DFT results

r2SCAN run on Sc2Co4BCSi2 (space group Amm2) finished: energy of formation = -0.53 eV per atom
PBEsol+DMFT run on MnAu (space group P4/mmm, no. 123) finished: largest lasting moment of a d shell in the paramagnet = 3.894 μB, largest instantaneous moment of a d shell = 3.974 μB
PBEsol run on Y3Lu3Al2O2 (space group Fmmm, no. 69) finished: density of states within about 0.4 eV of the Fermi level = 0.562 states/eV per atom, shear modulus (Hill average) = 56.77 GPa, Young's modulus (Hill average) = 141.6 GPa, highest zone-centre vibration of the computed cell = 442.3 cm⁻¹, Poisson's ratio (Hill average) = 0.247, longitudinal speed of sound in a polycrystal = 4.771 km/s
r2SCAN run on MnFe2Pt (space group I4/mmm, no. 139) (remark: not the ground state) finished: volume = 13.6 Å³ per atom
PET-OMat-S (machine-learned potential) run on CeCoGe3 (space group I4mm, no. 107), uniaxially strained by +1% along [100] finished: lowest optical phonon at the zone centre (negative if imaginary) = 93.80 cm⁻¹
PBEsol+DMFT run on Zr2CoIr3In2 (space group C222, no. 21), biaxial ε_∥ = +3%, (010) plane finished: largest lasting moment of a d shell in the paramagnet = 0.880 μB, largest instantaneous moment of a d shell = 1.569 μB, mass enhancement of the quasiparticles = 2.214
HSEsol+SOC run on Rh3Ga (space group Pm-3m, no. 221) finished: theoretical band gap = 0.00 eV
HSE06 run on magnesium silicon arsenide (space group Pna2_1, no. 33) finished: volume = 23.5 Å³ per atom
r2SCAN run on Sc2Ag3 (space group I4/mmm, no. 139), at a pressure of 10 GPa finished: density of states within about 0.2 eV of the Fermi level = 0.580 states/eV per atom
HSE06 run on In4BSb5 (space group Imm2, no. 44) finished: energy of formation = 0.00 eV per atom
PBEsol run on YNiP2 (space group I-4m2, no. 119) (remark: without LO-TO splitting) finished: top optical phonon = 389 cm⁻¹
HSE06+D3 run on Si3H12GaN (space group R3m, no. 160) (remark: doubtful: two programs disagree under rVV10) finished: lowest optical phonon at the zone centre (negative if imaginary) = -127.8 cm⁻¹